Computed values

otherwise H-covered 4H-SiC(0001) with bilayer steps, reaction SiHCl(g) → SiHCl* (addition to dangling bonds; the Si atom bridges the two sites) at an atom of a step's edge and a top atom bonded to it (bare C and bare Si), 2.62 nm² cell; r2SCAN+rVV10; Si-C bond length of the newly formed bond in the product: 1.91 Å; length of the newly formed Si-Si bond in the product: 2.25 Å